{"formula": "RbScGeCl6", "sg": "P312", "case": "(11-20) surface, 6.7 Å film", "xc": "DFT-PBEsol", "surface formation energy [J/m2]": 0.13}